Computed values

Ho<sub>2</sub>Te<sub>5</sub>O<sub>13</sub> in P-1, no. 2 by r²SCAN+rVV10 → d<sub>NN</sub>(Te–O) 1.86 Å, d<sub>NN</sub>(Ho–O) 2.19 Å
ScMnN<sub>2</sub> in C2/m, no. 12 by HSE06 → theoretical direct band gap 1.82 eV
NiCu<sub>3</sub>F<sub>6</sub> in P-1, no. 2 by r²SCAN+U → magnetization M 0.00 μB/atom
CaCo4Sn2Ge4 in I-42m by r2SCAN → density of states at the Fermi level with spin-orbit coupling 0.38 per eV per atom
Zn<sub>3</sub>TiSc<sub>2</sub> in P4/mmm, no. 123 by r2SCAN → C11 124 GPa, C12 76.7 GPa, C13 71.5 GPa, C33 133 GPa, C44 82.2 GPa, C66 88.2 GPa
RuMnKO<sub>6</sub> in P312, no. 149 by r2SCAN → energy above hull (E<sub>hull</sub>) 97 meV per atom, energy of cohesion 4.44 eV/atom, density 3.74 g cm⁻³
kagome-staircase V<sub>2</sub>Mn<sub>3</sub>O<sub>8</sub> by r²SCAN+U shifted to the HSE06 gap → E<sub>onset</sub> (direct absorption, α = 1/μm) 3.07 eV, theoretical absorption edge offset above E<sub>g</sub> 0.09 eV, E<sub>onset</sub> (direct absorption, α = 10/μm) 3.43 eV, direct contribution to the absorption coefficient at 589 nm 0.00 per μm, maximum theoretical PV efficiency for a 0.5-micrometer-thick absorber (direct absorption only) 3.6 %
Li2Al2CrSbO8 in Cm by HSE06 → maximum absolute local magnetic moment on Cr (atomic-sphere integration) 2.40 μ_B